DFT results

PBE0-D3(BJ) on r2SCAN+rVV10 geometries predicts that the reaction Si-N + HBr → Si-Br + H-N of one molecule with one Si-N bond in a-Si$_2$N$_2$O (avg. over 3 typical bond sites) (remark: the same calculation in r2SCAN+rVV10 missed its lab check on reaction energies; a learned potential made the glass; many such bonds gave no path; at some sites the attacked bond doesn't fully break) has a reaction energy (from the free gas and the empty glass, negative if favourable) of 1.63 eV.

DFT (PBEsol) gives perovskite-phase SrTiO$_3$ with La occupying 4 of the Sr sites and Sc occupying 4 of the Ti sites in 8 formula units (single stress-free SQS, space group P1, pseudocubic axes a ≤ b ≤ c, single-domain response at 0 K and constant strain) (remark: the same calculation in r2SCAN+rVV10 missed its lab check; seems to include a switch that may be irreversible; the cell is polar, so this may be a frozen ferroelectric's response; omits the quantum motion that keeps real SrTiO3 non-polar) a permittivity between fields of ±1 MV/cm (along b) of 99.8, a polarization induced by 1 MV/cm (along b, in the stiffer sense) of 4.12 μC/cm², an energy density stored at 1 MV/cm (along b, in the stiffer sense) of 1.99 J/cm³, a polarization induced by 1 MV/cm (along b, in the softer sense) of 13.38 μC/cm² and an energy density stored at 1 MV/cm (along b, in the softer sense) of 5.53 J/cm³.

scalar-relativistic PBE0 predicts that an isolated pair of neutral Sr and Au atoms (lowest electronic state found, relative to the separate atoms) (remark: not checked against measurements) has an interaction energy (1.4 Å apart) of 42.33 eV, an interaction energy (1.5 Å apart) of 27.53 eV, an interaction energy (1.6 Å apart) of 17.74 eV, an interaction energy (1.8 Å apart) of 6.813 eV, an interaction energy (2 Å apart) of 1.776 eV and an interaction energy (2.2 Å apart) of -0.639 eV.

RPBE gives atomic O adsorbed on bare cubic TaN(100), distorted (coverage 0.65 per nm²) (remark: distant slab atoms move, so it may depend on the cell's size; the thin slab distorts; the surface is metastable, as it has a lower form; a bond of the surface opens) a shortest bond from adsorbate O to surface Ta of 1.96 Å.

r2SCAN+rVV10 gives the reaction Hf(NMe2)4 → HfC8H24N4(H)* (in which the surface's O-H bond parts, with what it took from the surface in brackets; Hf(NMe2)4 = tetrakis(dimethylamido)hafnium) at a full inhibitor layer of benzenethiol (bound by PhSH + OH* → C6H5S* + H2O; 4.2 per nm²), less one molecule per cell, on amorphous HfO2 with 6.7 OH per nm² (1.19 nm² cell) (remark: not checked against measurements; an unconfirmed saddle; one patch of a glass that a learned potential made) a transition-state energy (relative to the separated reactants) of -0.84 eV, an activation barrier (from the adsorbed state) of 0.05 eV and a shift of the transition-state energy by the inhibitor (inhibited less uninhibited surface, each at its best site) of 1.62 eV.

transition-state theory on rev-vdW-DF2//r2SCAN+rVV10 predicts that the reaction Ru(EtCp)2 → C14H17Ru* + H* (by C-H scission; Ru(EtCp)2 = bis(ethylcyclopentadienyl)ruthenium) at a full inhibitor layer of ethanol (bound by EtOH → C2H5O* + ½ H2; 5.9 per nm²) on clean Mo(110) (1.54 nm² surface unit cell, gas-phase pressure of 10 Pa) (remark: not checked against measurements; an unconfirmed saddle; with estimated vibrations) has a Arrhenius activation energy of the reaction from the adsorbed state (250 °C) of 1.11 eV, a log10 of the rate constant of the reaction from the adsorbed state in s⁻¹ (250 °C) of 2.2, a log10 of the reverse rate constant in s⁻¹ (250 °C) of 4.1 and a log10 of the reaction probability per collision (250 °C) of -11.4.

PBEsol on r2SCAN+rVV10 geometries gives a shorted capacitor of wurtzite GaN (0001) between Pd(111) electrodes (8 cation planes thick, fcc Pd strained to fit the film, abrupt single-domain model) (remark: the same calculation in HSE06 missed its lab check; in GaN, electron barriers came out too high and hole barriers too low) an electron barrier (interface that the polarization points away from) of 1.25 eV, an electron barrier (interface that the polarization points toward) of 1.03 eV, a hole barrier (interface that the polarization points away from) of 0.67 eV and a hole barrier (interface that the polarization points toward) of 0.89 eV.

HSE06 on r2SCAN geometries gives an H atom (neighbours Ga at 1.53 Å (which has 3 O); nearest O at 2.55 and 2.60 Å) at an O vacancy holding one H (charge -1; as H on metal; the missing O was bonded to 1 In, 2 Ga and 1 Zn; nearest metals Ga at 1.6 Å, In at 1.8 Å, Ga at 2.1 Å, Zn at 2.6 Å and Zn at 3.6 Å) in amorphous 1:2:1 indium-gallium-zinc oxide (remark: such values missed their lab check, which had only other elements; a learned potential made the glass; metals trap two of the electrons, and in HSE06 such forms are almost never as stable as charge +1) a quadrupole coupling C_Q of ²H of 0.082 MHz and a field-gradient asymmetry η of 0.02.

DFT (r2SCAN) gives the Al-doped Σ3 (111)[1$\bar{1}$0] coherent twin grain boundary of fcc Ir (solute coverage of 1.3 nm⁻²) (remark: this method missed its lab check) a segregation energy from its most stable site in bulk Ir (negative if bound) (most stable site) of -0.15 eV.

ωB97M-V//ωB97X-D3(BJ) gives the ionizing collision of an electron with a free MoOClBr molecule producing MoOBr + Cl⁺ + 2e (remark: not checked against measurements) a thermochemical threshold energy at 0 K of 17.40 eV.

DFT (r2SCAN) gives nickel at the Σ5 (210)[001] symmetric tilt grain boundary in fcc silver (one solute per 0.75 nm² of GB, occupying the most loosely packed Ag site) (remark: this method missed its lab check) a segregation energy from a substitutional site in bulk Ag (negative if bound) of 0.24 eV.

HISS gives amorphous In$_2$O$_3$ with one added water molecule (intact or forming two hydroxyl groups) (at a site beside a void where it rests at charge 0 as two hydroxyls, with O bonded to In at 2.18 Å, In at 2.22 Å, In at 2.27 Å, and O bonded to In at 2.19 Å, In at 2.20 Å, In at 2.35 Å, Fermi level at the conduction band minimum, against water vapour) (remark: a learned potential made the glass; not checked against measurements, and a related check on crystals missed; without dispersion; one site in one model) a formation energy (charge 0) of -0.84 eV.

PBE0-D3(BJ)//ωB97X-D3(BJ) predicts that the silylation channel of the gas-phase Nb(CH$_3$)$_3$Cl$_2$ + SiH$_4$ reaction leading to Nb(SiH$_3$)(CH$_3$)$_2$Cl$_2$ + CH$_4$ (remark: not checked against measurements) has a reaction enthalpy at 298 K of -25.1 kJ/mol.

DFT-LDA predicts that wurtzite-type GaN with lanthanum substituted on 8.33% of the cation sites ((0001) film, +2% epitaxial strain, one Ga$_{44}$La$_4$N$_{48}$ SQS supercell) (remark: not checked against measurements) has an electromechanical coupling kt² of 4.1 %.

r2SCAN + a Boltzmann-Landauer line model predicts that a polycrystalline fcc Al interconnect line with no liner (trench depth = 2 × width, 295 K, diffuse wall scattering, grains as long as the line is wide) (remark: not checked against measurements; some of the line model's inputs missed their lab checks; the comparison may favor copper) has a ratio of its resistance to that of a Cu line with a 1 nm liner (10 nm wide trench) of 0.784, a ratio of its resistance to that of a Cu line with a 1 nm liner (20 nm wide trench) of 1.00 and a ratio of its resistance to that of a Cu line with a 1 nm liner (50 nm wide trench) of 1.16.

HSE06 on r2SCAN+rVV10 geometries gives layered hexagonal (held flat) GaN with Mg on 8.33% of the cation sites and Hf on 8.33% of the cation sites (stress-free, one quasi-random Ga40Mg4Hf4N48 cell) (remark: this method missed its lab check) a calculated band gap (counting any defect levels) of 2.57 eV.

DD-RSH-CAM gives a cobalt atom occupying a titanium lattice site ($\mathrm{Co_{Ti}}$) in cubic perovskite SrTiO$_3$ (remark: this method missed its lab check on levels) a zero phonon line (hole capture at charge -2) of 2.20 eV, a relaxation energy (hole capture at charge -2) of 1.06 eV, a mean phonon energy (hole capture at charge -2) of 91 meV, a classical barrier to nonradiative capture (hole capture at charge -2) of 0.30 eV, an emission peak if radiative (hole capture at charge -2) of 1.14 eV and an emission width at 300 K (hole capture at charge -2) of 0.75 eV.

harmonic transition-state theory on optB88-vdW//rev-vdW-DF2 predicts that surface decomposition of SiH$_3$OCH$_3$* to SiH$_2$OCH$_3$* + H* on the Si termination of NbSi$_2$(10$\bar{1}$2) (remark: the same calculation in rev-vdW-DF2 missed its lab check on barriers; the surface itself rearranges) has a log10 of the backward rate constant in s⁻¹ (300 °C, per site at unit coverages) of 7.0.

transition-state theory on ωB97M-V//PBE0-D3(BJ) gives the gas-phase reaction Al(OEt)3 + NH3 → Al(NH2)(OEt)2 + EtOH (remark: not checked against measurements; the saddle lies below the separated products; the reactants first form a complex; the barrier from the reactants' complex may be much higher) a log10 of the rate per molecule in s⁻¹ under 100 Pa of the co-reactant (200 °C) of 4.0, a log10 of the rate per molecule in s⁻¹ under 100 Pa of the co-reactant (300 °C) of 4.8 and a log10 of the rate per molecule in s⁻¹ under 100 Pa of the co-reactant (400 °C) of 4.5.

LAK on r2SCAN geometries gives an O atom (neighbours Ga at 1.93 Å (which has 5 O), Zn at 1.95 Å (4 O), In at 2.13 Å (6 O), Zn at 2.27 Å (5 O); 2.52 Å from the defect) at interstitial H (charge 0; as H on metal; nearest metals Zn at 1.8 Å, Ga at 2.5 Å, Ga at 2.6 Å, Ga at 2.8 Å and Zn at 2.9 Å) in amorphous InGaZnO$_4$ (remark: a learned potential made the glass; the structure isn't a minimum in HSE06; this form is never the stable one in HSE06) a net s spin on the atom (in its PAW sphere) of 0.004 electrons and a net p spin on the atom (in its PAW sphere) of 0.073 electrons.

ωB97X-D3(BJ) gives gaseous HfI2⁻ (doublet, anion of: hafnium diiodide) a Hf-I distance (center to ligand) of 2.726 Å and a I-Hf-I angle of 180 degrees.

PBEsol ΔSCF on r2SCAN+rVV10 geometries predicts that a surface Si atom (bonded to 3 O, and to Cl of the adsorbate; 2.3 Å below the adsorbate-free surface's top heavy atom) beside reacted Cl2 (split into CH3Cl (with CH3 from the slab, with no bond to the surface) and Cl (on Si)) on α-cristobalite SiO2(101) with 4.9 Si-CH3 per nm² (coverage 0.61 per nm²) (remark: its lab check passed, but had no case like this; other products may be lower) has a core-level Si 2p3/2 binding energy (from the vacuum level of the adsorbate-free surface, calibrated to one measured line) of 107.71 eV and a core-level Si 2p3/2 binding-energy shift (relative to the substrate's own line) of 0.49 eV.

DFT (r2SCAN) predicts that W substituting for Si at the coincidence interface of tetragonal WSi2(110) with Si-terminated 3C-SiC(111) (one antisite atom per 0.71 nm², 4:9 coincidence of surface cells, 0.2° rotation, SiC strained by -1.7% and -2.5%) (remark: not checked against measurements; an idealized interface, with no sites tried inside the SiC; includes a transfer of charge that parted faces wouldn't have) has a free-surface segregation energy from a substitutional site in bulk WSi2 (negative if bound) (antisite atom on the SiC fracture surface) of -0.57 eV.

r2SCAN on r2SCAN+rVV10 geometries predicts that reacted SiH(NMe2)3 (split into C6H18N3Si (on O) and H (on Ru)) on (2×2)-O/Ru(0001) (0.25 ML, hcp hollow) (adsorbate coverage of 0.99 per nm²) (remark: other products may be lower) has a work function with the adsorbate of 3.64 eV.

rev-vdW-DF2//r2SCAN+rVV10 gives the reaction [CH3S]* + Ru(EtCp)2 → EtCp* + [CH3S]Ru(EtCp)* (Ru(EtCp)2 = bis(ethylcyclopentadienyl)ruthenium) at a full inhibitor layer of methanethiol (bound by MeSH → CH3S* + ½ H2; 6.1 per nm²) on clean Cu(111) (1.48 nm² of surface per supercell) (remark: not checked against measurements; a product has no bond to the surface, and might desorb; the separated products may be too high) a reaction energy (from the separated reactants to the separated products) of 3.34 eV.

DFT (PBEsol) predicts that a supported Ti_4 cluster on bare GaN(10$\bar{1}$0) (lowest-lying isomer found, unreacted with the support) (remark: the same calculation in r2SCAN+rVV10 missed its lab check; a much lower form may have been missed; rests on an intact structure that is metastable against reacting with the surface; the flat form isn't level) has a binding energy per atom against isolated adatoms (positive if bound) of 0.15 eV, an energy to detach one atom as an isolated adatom of 0.13 eV, an energy per atom relative to the bulk metal of 0.71 eV and a binding energy per atom against free atoms (positive if bound) of 5.11 eV.

PBE0-D3(BJ)/SMD//B3LYP-D4 with no outer waters gives the aqueous conversion of [Al(HP2O7)(OH)(H2O)3]⁻ (octahedral, singlet, ligand bound by 2 phosphoryl O, protonated at phosphoryl O) to [Al(H2P2O7)(OH)2(H2O)2]⁻ (octahedral, singlet, ligand bound by 2 phosphoryl O, protonated at phosphoryl O ×2) (balanced by liquid water; ligand, in any protonation state: pyrophosphate) (remark: not checked against measurements) a standard Gibbs energy change at 25 °C of 5.3 kJ/mol.

r2SCAN+rVV10 predicts that the band of the Si-H stretch of SiH2 bonded to two Si (2 modes per cell) at the reacting site after the step Si2H6(g) → Si2H5* + H* (at two bonded surface atoms (bare Si and bare Si)) on H/Si(110) (H-capped everywhere but the reacting site) (computational cell 1.3 nm² in area) (remark: the product may have lower forms) has a harmonic wavenumber (intensity-weighted mean) of 2169 cm-1, an anharmonic wavenumber (Morse estimate) of 2092 cm-1 and a harmonic wavenumber with D in place of H of 1559 cm-1.

PBE0-D3(BJ)//ωB97X-D3(BJ) predicts that loss of a neutral Zn atom on electron ionization of gaseous Zn(NH$_2$) to leave NH$_2$⁺ and 2 free electrons (remark: not checked against measurements) has a thermochemical threshold energy at 0 K of 12.15 eV.

r2SCAN+rVV10 predicts that a 2-atom Pd cluster on TiN(111) capped by 1 ML NH occupying the N sites of the following layer (lowest-lying isomer found, unreacted with the support) (remark: this method missed its lab check; this method wrongly makes the bulk metal magnetic; an idealized termination; the flat form isn't level) has an energy per atom relative to the bulk metal of 2.67 eV.

r2SCAN with half a core hole gives an O atom (neighbours In at 2.08 Å (which has 5 O), Ga at 2.11 Å (5 O), In at 2.18 Å (5 O), In at 2.25 Å (6 O)) in amorphous 2:1:2 indium-gallium-zinc oxide (pristine structure from quench run 3, 1 eV line broadening, absolute energy scale set by the measured peak of ZnO) (remark: such values missed their lab check; a learned potential made the glass) an onset of the O K-edge absorption (where the cross-section reaches 0.25 Mb) of 531.29 eV, a centroid of the O K-edge absorption (over 528 to 548 eV) of 538.38 eV, a peak energy of the O K-edge absorption (1st of 2 peaks) of 532.7 eV and a peak energy of the O K-edge absorption (2nd of 2 peaks) of 540.0 eV.

LAK on r2SCAN geometries gives an O atom (bonded to 1 In, 1 Ga and 2 Zn; 2.84 Å from the defect) at an O vacancy holding one H (charge -1; as H on metal; the missing O was bonded to 1 In, 1 Ga and 2 Zn; nearest metals Ga at 1.9 Å, Zn at 2.0 Å, Zn at 2.3 Å, In at 2.9 Å and Zn at 3.5 Å) in amorphous In-Ga-Zn oxide (In:Ga:Zn = 1:3:6) (remark: such values missed their lab check; a learned potential made the glass; it may ionize in a larger cell; metals trap two of the electrons, and in HSE06 such forms are almost never as stable as charge +1) a quadrupole coupling C_Q of ¹⁷O of -1.71 MHz.